When YSc5N6 (Cmmm) is calculated with PET-MAD-S 1.6 (machine-learned potential), the V/N is 11.9 Å^3/atom. When the (010) surface of CoFe (Cmmm) (8.0 Å film) is calculated with DFT (PBEsol), the calculated E_gap is 0.00 eV. In the lab, bulk CoFe (phase not stated) shows a band gap of 0 eV (metallic, no gap).